DFT results

Formula  Symmetry  System  Theory  Remark  Substitution energy [eV]
TiMnO4  I-4m2  Fe substituting for Mn, 1 in 5  rSCAN  doubtful: it includes the strain energy of another functional's geometry  2.00
ordered InSn0.5Ge0.5Te2  P2/m  silicon-for-germanium substitution (Si_Ge), on 1 of 4 sublattice sites  PET-OMat-S (machine-learned potential)  -  0.68
CuPt6W  P4/mmm  palladium-for-platinum substitution (Pd_Pt) (next to 4 Cu and 8 Pt), on 1 of 24 sublattice sites  GGA-PBEsol  -  0.01
LiGeBiTe3  P3m1  Pb substituting for Bi, 1 in 4  GGA-PBEsol  -  0.07
TaW3Se5Te3  P3m1  Cl substituting for Se (site 1 of 5), 1 in 15  HSE06  doubtful: it includes the strain energy of another functional's geometry  1.23
TiWMo2Co12  P-6m2  Re substituting for Mo, 1 in 6  LDA  doubtful: it includes the strain energy of another functional's geometry  0.04
In3NPAs  Cm  sulfur-for-phosphorus substitution (S_P) (site 1 of 2), on 1 of 6 sublattice sites  GGA-PBEsol  -  -0.41
Rh4YB4  P42/nmc  aluminum-for-boron substitution (Al_B), on 1 of 16 sublattice sites  GGA-PBEsol  -  -0.06